First-principles data

1. orthorhombic Co3AlSi5 in Imm2, no. 44: r2SCAN majority-minus-minority spin polarisation of the current 0.00 %, lowest plasma frequency ω_p along any direction 5.02 eV, ω_p (maximum over directions) 6.47 eV, resistivity–mean free path product 9.3 10⁻¹⁶ Ω m², ρ_0λ along the optimal transport axis 7.6 10⁻¹⁶ Ω m², ρλ figure of merit along the least favorable axis 12.1 10⁻¹⁶ Ω m²
2. hexagonal Ti2CrB6 in P6/mmm, no. 191: r2SCAN (remark: the magnetic order is undecided) maximum local magnetic moment 2.04 μB, magnetic polarization J 0.00 T, absolute spin polarisation at the Fermi level 0.00 %, energy of the lowest non-ferromagnetic order relative to the ferromagnetic state -3 meV per magnetic atom